Calculated properties

Hg2MgSeTe2 (space group Imm2), at 3 GPa by r²SCANh+SOC => theoretical bandgap energy 0.75 eV